clean W(110) surface, bis(cyclopentadienyl)dihydridomolybdenum adsorbed on a full inhibitor layer of aniline (bound by aniline → C6H6N* + ½ H2; 2.7 per nm²), in-plane cell area 1.48 nm² / rev-vdW-DF2//r2SCAN+rVV10 (remark: not checked against measurements) / molecular adsorption energy (negative if bound): -0.79 eV
hydroxylated (0001) surface of wurtzite ZnO with 5.6 bridging OH groups per nm², reaction Ru(dmbd)(CO)3 → RuC9H10O3* (in which the surface's O-H bond parts; Ru(dmbd)(CO)3 = tricarbonyl(2,3-dimethylbutadiene)ruthenium), cell footprint 1.08 nm², gas pressure set to 10 Pa / transition-state theory on HSE06-D3(BJ)//r2SCAN+rVV10 (remark: r2SCAN+rVV10 missed its lab check on sticking probabilities; a lower, reacted state exists; the polar slab has an unscreened field) / Arrhenius activation energy referenced to the adsorbed state at 250 °C: 0.62 eV / log10 of the rate constant from the adsorbed state in s⁻¹ at 250 °C: 5.8 / log10(k_rev/s⁻¹) at 250 °C: 3.2 / log10 of the site-normalised forward rate (s⁻¹) at 250 °C, reverse step neglected: -0.6
amorphous HfO2 with 6.7 F per nm², reaction HfCl4 → HfCl4* (between the inhibitors) at a full inhibitor layer of aniline (bound by aniline → aniline*; 3.3 per nm²), less one molecule per cell,, 1.19 nm² cell / optB88-vdW//r2SCAN+rVV10 (remark: not checked against measurements; one patch of a glass that a learned potential made; the slab has a lower form) / reaction energy to the adsorbed products, relative to the separated reactants: -1.73 eV
clean Cu(111) surface, (tert-butylimido)tris(dimethylamido)tantalum adsorbed on a full inhibitor layer of butanethiol (bound by BuSH → C4H9S* + ½ H2; 6.1 per nm²), in-plane cell area 1.48 nm² / r2SCAN+rVV10 (remark: not checked against measurements) / molecular adsorption energy (negative if bound): -0.56 eV